Computed values

Calculations on NbCrCSi [P4/mmm, No. 123] with LDA (VWN) yield a calculated band gap of 0.00 eV. With DFT (PBE), we obtain for Pb5STe4 [I4/mmm] (at 1.5 GPa) a reciprocal of the direction-averaged inverse hole effective mass of 0.128 m_e. Calculations on Sn2Se3Te [P3m1, No. 156] with optB88-vdW (remark: doubtful: it includes the strain energy of another functional's geometry) yield an enthalpy of formation of -0.12 eV per atom. Calculations on MgZnO2 [Pmn2_1, No. 31] (-3% [010] uniaxial strain, lateral dimensions fixed) with MACE-MPA-0 (machine-learned potential) yield a frequency of the lowest Γ-point optical mode (negative values denote imaginary frequencies) of 108.0 1/cm. With DFT (PBE), we obtain for SnSi3C4 [P3m1, No. 156] (+2.25% equibiaxial strain in (0001), other strain components zero) an elastic strain energy of 16.91 meV/atom and an average in-plane stress (tensile positive) of 9.718 GPa. Calculations on Au3Se2 [P-42_1m, No. 113] with AM05 (remark: doubtful: it includes the strain energy of another functional's geometry) yield an enthalpy of formation of 0.15 eV per atom. With DFT (PBEsol), we obtain for Pt2CuAl [P4/mmm, No. 123] (+2.4% [001] uniaxial strain) a frequency of the lowest Γ-point optical mode (negative values denote imaginary frequencies) of 91.80 1/cm. With WC, we obtain for AuCuI2 [P3m1, No. 156] a me* of 0.09 m_e. With DFT (PBEsol), we obtain for Pb2ZrTiO6 [Pmm2, No. 25] (+2.25% equibiaxial strain in (010), other strain components zero) a mean NN distance of 2.035 Å, a min. Pb–1NN distance of 2.452 Å and a first-shell Pb bond distance (max.) of 2.949 Å. Calculations on AlB5N5P [P3m1, No. 156] (at 2 GPa) with PBE+D3(BJ) yield a cell parameter a of 2.649 Å, a cell length c of 18.57 Å, a density ρ of 2.680 g/cm^3, a mean NN distance of 1.601 Å, a min. B–1NN distance of 1.529 Å and a first-shell B bond distance (max.) of 1.802 Å. With DFT (PBEsol), we obtain for Ba3ZrSn2O9 [P4/mmm] a reciprocal of the direction-averaged inverse hole effective mass of 1.383 m_e. Calculations on pyrochlore Y2V2O7 with PBE+U yield an average volume per atom of 11.7 Å³ per atom. With LAK, we obtain for NaLi2F3 [P-3m1, No. 164] (remark: doubtful: it includes the strain energy of another functional's geometry) an energy relative to the P2/m ordering of -23.30 meV/atom. Calculations on rhombohedral BiAlO3 [R3c, No. 161] (applied [0001]–[1-100] shear of +5.4%) with DFT (PBE) yield a me* of 0.39 m_e. In the lab, ZrO2 (tetragonal, P42/nmc) shows a refractive index of 2.05 (film, visible region, approximate). In the lab, unstrained ZrO2 (phase not stated) shows a size of the birefringence of 0.07. In the lab, unstrained ZrO2 (tetragonal, P42/nmc) shows an electronic permittivity of 4.9 (average over directions). Calculations on t-ZrO2 ((001) in-plane biaxial strain of +1.5%) with DFT (PBE) yield a frequency of the lowest Γ-point optical mode (negative values denote imaginary frequencies) of 29.92 1/cm, a mean high-frequency relative permittivity of 5.519, a directionally averaged long-wavelength refractive index of 2.349 and an optical anisotropy Δn (ne − no) of -0.194. Calculations on SnTiC2 [R-3m] with SevenNet-l3i5 (machine-learned potential) yield a G_VRH of 121.9 GPa, an aggregate Young's modulus Y (VRH) of 309.9 GPa, a stiffness matrix element C11 of 417.8 GPa, a stiffness matrix element C12 of 151.8 GPa, a stiffness matrix element C13 of 123.6 GPa and a stiffness matrix element C33 of 400.4 GPa.